Simulation summary

Sc–Cs pair (neutral atoms, isolated), energies in the center-of-mass system, classical scattering by the repulsive branch of the lowest state identified by scalar-relativistic ωB97M-V (remark: not checked against measurements) → transport cross-section σtr at E = 100 eV 5.11 Å², transport cross-section σtr at E = 300 eV 3.01 Å², transport cross-section σtr at E = 1000 eV 1.49 Å², transport cross-section σtr at E = 3000 eV 0.753 Å²
Ru–Pd pair (neutral atoms, isolated), energies in the center-of-mass system, classical scattering by the repulsive branch of the lowest state identified by scalar-relativistic ωB97M-V (remark: not checked against measurements) → transport cross-section σtr at E = 100 eV 4.64 Å², transport cross-section σtr at E = 300 eV 3.06 Å², transport cross-section σtr at E = 1000 eV 1.81 Å², transport cross-section σtr at E = 3000 eV 0.993 Å²
Ti–Au pair (neutral atoms, isolated), energies in the center-of-mass system, classical scattering by the repulsive branch of the lowest state identified by scalar-relativistic LDA (remark: not checked against measurements) → transport cross-section σtr at E = 100 eV 4.27 Å², transport cross-section σtr at E = 300 eV 2.75 Å², transport cross-section σtr at E = 1000 eV 1.56 Å², transport cross-section σtr at E = 3000 eV 0.841 Å²
Ne–Fe pair (neutral atoms, isolated), energies in the center-of-mass system, classical scattering by the repulsive branch of the lowest state identified by scalar-relativistic CCSD(T) (remark: not checked against measurements) → transport cross-section σtr at E = 100 eV 2.55 Å², transport cross-section σtr at E = 300 eV 1.39 Å², transport cross-section σtr at E = 1000 eV 0.660 Å², transport cross-section σtr at E = 3000 eV 0.302 Å²
an isolated pair of neutral N and Ge atoms, lowest electronic state found, classical scattering by the repulsive part of the potential, by centre-of-mass energy by scalar-relativistic r²SCAN (remark: not checked against measurements) → transport cross-section σtr at E = 100 eV 2.31 Å², transport cross-section σtr at E = 300 eV 1.29 Å², transport cross-section σtr at E = 1000 eV 0.607 Å², transport cross-section σtr at E = 3000 eV 0.266 Å²
an isolated pair of neutral Te and Hf atoms, lowest electronic state found, classical scattering by the repulsive part of the potential, by centre-of-mass energy by scalar-relativistic Hartree-Fock (remark: not checked against measurements) → transport cross-section σtr at E = 100 eV 5.87 Å², transport cross-section σtr at E = 300 eV 3.70 Å², transport cross-section σtr at E = 1000 eV 2.08 Å², transport cross-section σtr at E = 3000 eV 1.17 Å²
an isolated pair of neutral K and Rb atoms, lowest electronic state found, classical scattering by the repulsive part of the potential, by centre-of-mass energy by scalar-relativistic PBE0 (remark: not checked against measurements) → transport cross-section σtr at E = 100 eV 4.59 Å², transport cross-section σtr at E = 300 eV 2.58 Å², transport cross-section σtr at E = 1000 eV 1.22 Å², transport cross-section σtr at E = 3000 eV 0.584 Å²
In–Sn pair (neutral atoms, isolated), energies in the center-of-mass system, classical scattering by the repulsive branch of the lowest state identified by scalar-relativistic MP2 (remark: not checked against measurements) → transport cross-section σtr at E = 100 eV 5.42 Å²
system of two uncharged Ru atoms in free space, energies in the center-of-mass system, classical scattering by the repulsive branch of the lowest state identified by scalar-relativistic CCSD(T) (remark: not checked against measurements; less sure, as one determinant describes the pair poorly) → transport cross-section σtr at E = 100 eV 4.42 Å², transport cross-section σtr at E = 300 eV 3.00 Å², transport cross-section σtr at E = 1000 eV 1.79 Å², transport cross-section σtr at E = 3000 eV 0.969 Å²
Ga–Os pair (neutral atoms, isolated), energies in the center-of-mass system, classical scattering by the repulsive branch of the lowest state identified by scalar-relativistic ωB97M-V (remark: not checked against measurements) → transport cross-section σtr at E = 100 eV 4.53 Å², transport cross-section σtr at E = 300 eV 2.90 Å², transport cross-section σtr at E = 1000 eV 1.66 Å², transport cross-section σtr at E = 3000 eV 0.937 Å²
Fe–Pt pair (neutral atoms, isolated), energies in the center-of-mass system, classical scattering by the repulsive branch of the lowest state identified by scalar-relativistic r²SCAN (remark: not checked against measurements) → transport cross-section σtr at E = 100 eV 4.14 Å², transport cross-section σtr at E = 300 eV 2.71 Å², transport cross-section σtr at E = 1000 eV 1.58 Å², transport cross-section σtr at E = 3000 eV 0.884 Å²
an isolated pair of neutral Be and O atoms, lowest electronic state found, classical scattering by the repulsive part of the potential, by centre-of-mass energy by scalar-relativistic LDA (remark: not checked against measurements) → transport cross-section σtr at E = 100 eV 1.05 Å², transport cross-section σtr at E = 300 eV 0.454 Å², transport cross-section σtr at E = 1000 eV 0.159 Å², transport cross-section σtr at E = 3000 eV 0.0493 Å²
an isolated pair of neutral Os and Au atoms, lowest electronic state found, classical scattering by the repulsive part of the potential, by centre-of-mass energy by scalar-relativistic MP2 (remark: not checked against measurements; less sure, as one determinant describes the pair poorly) → transport cross-section σtr at E = 100 eV 5.55 Å², transport cross-section σtr at E = 300 eV 3.74 Å²
an isolated pair of neutral Ar and Os atoms, lowest electronic state found, classical scattering by the repulsive part of the potential, by centre-of-mass energy by scalar-relativistic r²SCAN (remark: not checked against measurements) → transport cross-section σtr at E = 100 eV 4.17 Å², transport cross-section σtr at E = 300 eV 2.62 Å², transport cross-section σtr at E = 1000 eV 1.43 Å², transport cross-section σtr at E = 3000 eV 0.741 Å²
Be–Rh pair (neutral atoms, isolated), energies in the center-of-mass system, classical scattering by the repulsive branch of the lowest state identified by scalar-relativistic MP2 (remark: not checked against measurements) → transport cross-section σtr at E = 100 eV 2.13 Å², transport cross-section σtr at E = 300 eV 1.19 Å², transport cross-section σtr at E = 1000 eV 0.537 Å², transport cross-section σtr at E = 3000 eV 0.226 Å²
system of two uncharged Pt atoms in free space, energies in the center-of-mass system, classical scattering by the repulsive branch of the lowest state identified by scalar-relativistic r²SCAN (remark: not checked against measurements) → transport cross-section σtr at E = 100 eV 5.55 Å², transport cross-section σtr at E = 300 eV 3.77 Å², transport cross-section σtr at E = 1000 eV 2.28 Å², transport cross-section σtr at E = 3000 eV 1.34 Å²
Al–Pb pair (neutral atoms, isolated), energies in the center-of-mass system, classical scattering by the repulsive branch of the lowest state identified by scalar-relativistic r²SCAN (remark: not checked against measurements) → transport cross-section σtr at E = 100 eV 4.18 Å², transport cross-section σtr at E = 300 eV 2.57 Å², transport cross-section σtr at E = 1000 eV 1.34 Å², transport cross-section σtr at E = 3000 eV 0.668 Å²
Co–Mo pair (neutral atoms, isolated), energies in the center-of-mass system, classical scattering by the repulsive branch of the lowest state identified by scalar-relativistic CCSD(T) (remark: not checked against measurements; less sure, as one determinant describes the pair poorly) → transport cross-section σtr at E = 100 eV 3.60 Å², transport cross-section σtr at E = 300 eV 2.34 Å², transport cross-section σtr at E = 1000 eV 1.36 Å², transport cross-section σtr at E = 3000 eV 0.726 Å²
Ar–Cd pair (neutral atoms, isolated), energies in the center-of-mass system, classical scattering by the repulsive branch of the lowest state identified by scalar-relativistic LDA (remark: not checked against measurements) → transport cross-section σtr at E = 100 eV 4.19 Å², transport cross-section σtr at E = 300 eV 2.49 Å², transport cross-section σtr at E = 1000 eV 1.34 Å²
N–P pair (neutral atoms, isolated), energies in the center-of-mass system, classical scattering by the repulsive branch of the lowest state identified by scalar-relativistic PBE0 (remark: not checked against measurements) → transport cross-section σtr at E = 100 eV 2.01 Å², transport cross-section σtr at E = 300 eV 1.04 Å², transport cross-section σtr at E = 1000 eV 0.428 Å², transport cross-section σtr at E = 3000 eV 0.165 Å²
Kr–Mo pair (neutral atoms, isolated), energies in the center-of-mass system, classical scattering by the repulsive branch of the lowest state identified by scalar-relativistic r²SCAN (remark: not checked against measurements) → transport cross-section σtr at E = 100 eV 4.91 Å², transport cross-section σtr at E = 300 eV 3.05 Å², transport cross-section σtr at E = 1000 eV 1.61 Å², transport cross-section σtr at E = 3000 eV 0.842 Å²
an isolated pair of neutral K and Br atoms, lowest electronic state found, classical scattering by the repulsive part of the potential, by centre-of-mass energy by scalar-relativistic CCSD(T) (remark: not checked against measurements) → transport cross-section σtr at E = 100 eV 4.26 Å², transport cross-section σtr at E = 300 eV 2.45 Å², transport cross-section σtr at E = 1000 eV 1.17 Å²
Ga–Se pair (neutral atoms, isolated), energies in the center-of-mass system, classical scattering by the repulsive branch of the lowest state identified by scalar-relativistic MP2 (remark: not checked against measurements) → transport cross-section σtr at E = 100 eV 3.77 Å², transport cross-section σtr at E = 300 eV 2.38 Å²
He–Hf pair (neutral atoms, isolated), energies in the center-of-mass system, classical scattering by the repulsive branch of the lowest state identified by scalar-relativistic r²SCAN (remark: not checked against measurements) → transport cross-section σtr at E = 100 eV 1.72 Å², transport cross-section σtr at E = 300 eV 0.888 Å², transport cross-section σtr at E = 1000 eV 0.381 Å², transport cross-section σtr at E = 3000 eV 0.154 Å²